[PBE] GeTiO₄ [P4̄2₁m, no. 113], constrained to the GeSiO₄ lattice: directionally averaged hole effective mass (harmonic mean) = 1.581 m0
[RPBE] lanthanum bismuth aluminum oxide (LaBiAl₂O₆) [P4₂/mcm, no. 132] (remark: doubtful: it includes the strain energy of another functional's geometry): enthalpy of formation = -2.47 eV/atom
[LDA] Bi2RuTiO6 [Pmm2]: electronic density of states near the Fermi level (within about 0.2 eV) = 0.353 states/eV per atom
[PBEsol] ZrSi₂O₆ [C222, no. 21]: volume = 17.2 Å^3/atom